Crystal; Symmetry; System; Functional; Remark; Result
GaAl2PAs2; Immm; (001) face, 5.7 Å slab; HSE06; doubtful; WF 4.76 eV
Zr4CN3; P-3m1; (11-20) face, 4.8 Å slab; PBEsol; -; E_surf 2.89 J/m^2
Rh-Co compound Rh2Co3; R-3m; (10-11) face, 4.5 Å slab; r2SCAN; -; net magnetization 1.67 μB/atom
strontium platinum hydride (Sr2PtH6); Cmce; -; HSE06; -; calculated minimum direct energy gap 2.212 eV